Computed values

Q: What does DFT-PBEsol give for B atoms randomly occupying interstitial sites in cubic Ir (#225) (5.8 defects per 100 lattice sites)?
A: The minimum B–B nearest-neighbor distance is 2.67 Å, the d_min(B–Ir) is 2.00 Å and the minimum Ir–Ir nearest-neighbor distance is 2.57 Å.

Q: What does DFT-PBEsol give for B atoms randomly occupying interstitial sites in cubic W (#229) (3.0 defects per 100 lattice sites)?
A: The minimum B–B nearest-neighbor distance is 2.84 Å, the d_min(B–W) is 1.97 Å and the minimum W–W nearest-neighbor distance is 2.49 Å.

Task: estimate the DFT-PBEsol result for B atoms randomly occupying interstitial sites in cubic Rh (#225) (12.0 defects per 100 lattice sites).
Answer: minimum B–B nearest-neighbor distance 2.61 Å, d_min(B–Rh) 1.94 Å and minimum Rh–Rh nearest-neighbor distance 2.52 Å

Q: What does DFT-PBEsol give for B atoms randomly occupying interstitial sites in cubic Al (#225) (12.0 defects per 100 lattice sites)?
A: The minimum B–B nearest-neighbor distance is 3.08 Å, the d_min(B–Al) is 2.04 Å and the minimum Al–Al nearest-neighbor distance is 2.61 Å.